First-principles data

Formula & Symmetry & System & Method & Remark & Result \\
\hline
WC-type WN & - & single ruthenium impurity atom & DFT (r2SCAN) & it replaces W; with a chemical potential of 0.0 eV for the replaced atom & ΔH$_{sol}$ (elemental solute reference) 0.23 eV \\
L10 NiPt & P4/mmm & dilute S solute & DFT (r2SCAN) & it replaces Pt; with a chemical potential of -0.22 eV for the replaced atom & ΔH$_{sol}$ (elemental solute reference) 1.08 eV \\
G-phase MnAl$_{12}$ & - & single copper impurity atom & DFT (r2SCAN) & it replaces Al; with a chemical potential of 0.0 eV for the replaced atom & ΔH$_{sol}$ (elemental solute reference) 0.17 eV \\
cubic perovskite SrNbO$_3$ & - & single manganese impurity atom & DFT (r2SCAN) & it replaces Nb; with a chemical potential of -0.12 eV for the replaced atom & ΔH$_{sol}$ (elemental solute reference) 0.42 eV \\
L12 TiAl3 & Pm-3m & dilute Bi solute & DFT (r2SCAN) & it replaces Al; with a chemical potential of -0.22 eV for the replaced atom & ΔH$_{sol}$ (elemental solute reference) 2.75 eV \\
zeta-Mn$_2$N & Pbcn & dilute O-for-N substitution & DFT (r2SCAN) & with a chemical potential of -1.41 eV for the replaced atom & ΔH$_{sol}$ (elemental solute reference) -2.96 eV \\
AlB2-type HfB$_2$ & - & single copper impurity atom & DFT (r2SCAN) & it replaces B; with a chemical potential of -1.6 eV for the replaced atom & ΔH$_{sol}$ (elemental solute reference) 0.87 eV \\
AgAu$_2$ & Immm & single vanadium impurity atom & DFT (r2SCAN) & it replaces Ag; with a chemical potential of -0.12 eV for the replaced atom & ΔH$_{sol}$ (elemental solute reference) 0.06 eV \\
Ti$_3$AlN & Pm$\bar{3}$m & single copper impurity atom & DFT (r2SCAN) & it replaces Al; with a chemical potential of -0.78 eV for the replaced atom & ΔH$_{sol}$ (elemental solute reference) -0.34 eV \\
Nb$_3$Si$_2$ & P4/mbm & single arsenic impurity atom & DFT (r2SCAN) & it replaces Si; with a chemical potential of -0.3 eV for the replaced atom & ΔH$_{sol}$ (elemental solute reference) 0.34 eV \\
Ni$_3$Si & Pm$\bar{3}$m & single gallium impurity atom & DFT (r2SCAN) & it replaces Si; with a chemical potential of -1.75 eV for the replaced atom & ΔH$_{sol}$ (elemental solute reference) -1.12 eV \\
Al & Fm-3m & dilute Ag solute & DFT (r2SCAN) & it replaces Al & ΔH$_{sol}$ (elemental solute reference) 0.23 eV; dissolution energy at saturation 0.31 eV; volume change 1.8 Å³ per solute atom; E$_{bind}$ of the solute with its most strongly bound neighboring vacancy 0.11 eV \\
L10 MnPd & - & single germanium impurity atom & DFT (r2SCAN) & it replaces Mn; with a chemical potential of -0.74 eV for the replaced atom & ΔH$_{sol}$ (elemental solute reference) 0.17 eV \\
face-centered cubic Rh & - & single tellurium impurity atom & DFT (r2SCAN) & it replaces Rh & ΔH$_{sol}$ (elemental solute reference) 0.31 eV; dissolution energy at saturation 1.10 eV; volume change 6.1 Å³ per solute atom; E$_{bind}$ of the solute with its most strongly bound neighboring vacancy 0.47 eV \\
epsilon-Fe2N-type W$_2$C & - & single rhodium impurity atom & DFT (r2SCAN) & it replaces W; with a chemical potential of 0.0 eV for the replaced atom & ΔH$_{sol}$ (elemental solute reference) 0.56 eV \\
Nb$_4$CuSi & P4/mcc & single magnesium impurity atom & DFT (r2SCAN) & it replaces Nb; with a chemical potential of 0.0 eV for the replaced atom & ΔH$_{sol}$ (elemental solute reference) 0.98 eV \\
body-centered cubic Nb & - & single gold impurity atom & DFT (r2SCAN) & it replaces Nb & ΔH$_{sol}$ (elemental solute reference) -0.80 eV; dissolution energy at saturation -0.17 eV; volume change -2.3 Å³ per solute atom; E$_{bind}$ of the solute with its most strongly bound neighboring vacancy 0.34 eV \\
Nb$_5$Te$_4$ & I4/m & single copper impurity atom & DFT (r2SCAN) & it replaces Nb; with a chemical potential of 0.0 eV for the replaced atom & ΔH$_{sol}$ (elemental solute reference) 0.41 eV \\
ScMnSi$_2$ & Pbam & single tellurium impurity atom & DFT (r2SCAN) & it replaces Si; with a chemical potential of -0.14 eV for the replaced atom & ΔH$_{sol}$ (elemental solute reference) 0.50 eV \\
Mn$_7$Pd$_9$ & I4/mmm & single aluminum impurity atom & DFT (r2SCAN) & it replaces Mn; with a chemical potential of -0.88 eV for the replaced atom & ΔH$_{sol}$ (elemental solute reference) -1.99 eV \\
hcp Hf & - & single silicon impurity atom & DFT (r2SCAN) & it replaces Hf & ΔH$_{sol}$ (elemental solute reference) -0.60 eV; dissolution energy at saturation 1.77 eV; volume change -12.0 Å³ per solute atom \\
KSbO3-type La$_3$Ir$_3$O$_{11}$ & - & single bismuth impurity atom & DFT (r2SCAN) & it replaces La; with a chemical potential of -7.81 eV for the replaced atom & ΔH$_{sol}$ (elemental solute reference) -1.93 eV \\
B20 MnSi & P2$_1$3 & single gallium impurity atom & DFT (r2SCAN) & it replaces Si; with a chemical potential of -0.14 eV for the replaced atom & ΔH$_{sol}$ (elemental solute reference) 0.48 eV \\
ScMn$_6$Sn$_6$ & P6/mmm & single zinc impurity atom & DFT (r2SCAN) & it replaces Sn; with a chemical potential of -0.03 eV for the replaced atom & ΔH$_{sol}$ (elemental solute reference) 0.21 eV \\
Co2FeAl & Fm-3m & dilute As solute & DFT (r2SCAN) & it replaces Al; with a chemical potential of -1.12 eV for the replaced atom & ΔH$_{sol}$ (elemental solute reference) -0.55 eV \\
η-AuSn$_4$ & Ccce & single silicon impurity atom & DFT (r2SCAN) & it replaces Sn; with a chemical potential of 0.0 eV for the replaced atom & ΔH$_{sol}$ (elemental solute reference) 0.81 eV \\
Ni3Sn-type Mn$_3$Sn & - & single niobium impurity atom & DFT (r2SCAN) & it replaces Mn; with a chemical potential of 0.0 eV for the replaced atom & ΔH$_{sol}$ (elemental solute reference) -0.10 eV \\
InBi & P4/nmm & single molybdenum impurity atom & r2SCAN+rVV10 & it replaces In; with a chemical potential of -0.05 eV for the replaced atom & ΔH$_{sol}$ (elemental solute reference) 2.62 eV \\
α-SnO & - & dilute Sr-for-Sn substitution & r2SCAN+rVV10 & with a chemical potential of 0.0 eV for the replaced atom & ΔH$_{sol}$ (elemental solute reference) -3.14 eV \\
Ti3P-type Nb$_3$Si & - & single strontium impurity atom & DFT (r2SCAN) & it replaces Nb; with a chemical potential of 0.0 eV for the replaced atom & ΔH$_{sol}$ (elemental solute reference) 4.00 eV \\
Co$_2$AlSi$_2$ & P$\bar{3}$m1 & single rhodium impurity atom & DFT (r2SCAN) & it replaces Co; with a chemical potential of -0.8 eV for the replaced atom & ΔH$_{sol}$ (elemental solute reference) -1.21 eV \\
FeIr3 & Pm-3m & dilute Mn solute & DFT (r2SCAN) & it replaces Fe; with a chemical potential of -0.37 eV for the replaced atom & ΔH$_{sol}$ (elemental solute reference) -1.00 eV \\